| formula | space group | method | remark | longitudinal sound velocity vl (polycrystalline) [km s⁻¹] | transverse acoustic velocity vT in polycrystalline form [km s⁻¹] | Debye temperature from elastic wave velocities [K] |
|---|---|---|---|---|---|---|
| Mg2ZnV2O8 | C2/m | HISS | - | 7.401 | 4.073 | 610.0 |
| AlIn₂Si₃C₃N₃ | P31m, No. 157 | MACE-MPA-0+D3(BJ) (machine-learned potential) | - | 7.905 | 4.416 | 644.3 |
| SrCa₂PdAl₃Ge₂ | Amm2, No. 38 | DFT (PBEsol) | - | 5.381 | 3.233 | 387.4 |
| Pd3Ni7 | C2/m | DFT (PBEsol) | - | 5.739 | 2.981 | 436.9 |
| ordered MgAl₀.₅Ga₁.₅O₄ | R3̄m, No. 166 | SG4 | - | 7.754 | 4.128 | 633.3 |
| ordered In₀.₁Ga₀.₁Al₀.₈As₀.₈Sb₀.₂ | Pm, No. 6 | MACE-MPA-0+D3(BJ) (machine-learned potential) | - | 5.206 | 2.653 | 305.5 |
| FeCo₂Pt | I4̄m2, No. 119 | DFT (PBEsol) | - | 5.374 | 2.846 | 414.4 |
| half-Heusler TiCoAs | - | DFT (PBEsol) | - | 6.609 | 3.699 | 506.8 |
| FePt₃Cu₂ | Cmmm, No. 65 | DFT (PBEsol) | - | 4.511 | 2.187 | 308.4 |
| Mn₄Co₈ZnIn₃ | Pm3̄m, No. 221 | r2SCAN meta-GGA | doubtful | 5.096 | 2.851 | 401.2 |
| ordered Li₂BaAs₁.₅P₀.₅ | Amm2, No. 38 | r2SCAN meta-GGA | - | 4.650 | 2.961 | 347.2 |
| ordered In₀.₂Al₀.₆Ga₀.₂P₀.₆As₀.₄ | Cm, No. 8 | PET-MAD-S 1.6 (machine-learned potential) | - | 5.751 | 3.275 | 384.4 |
| ordered Ge₅Sn₀.₅Si₁.₅C | Cm, No. 8 | PET-MAD-S 1.6 (machine-learned potential) | - | 5.548 | 3.222 | 394.4 |
| In₂AlGa₃As₄Sb₂ | P1, No. 1 | r2SCAN meta-GGA | - | 4.547 | 2.611 | 289.4 |
| Ru₂Co₄NiPtAl₈ | I4/mmm, No. 139 | DFT (PBEsol) | - | 6.630 | 3.707 | 532.8 |
| ordered Y₂GaSn₀.₅Ge₁.₅ | Cm, No. 8 | DFT (PBEsol) | - | 4.598 | 2.557 | 303.2 |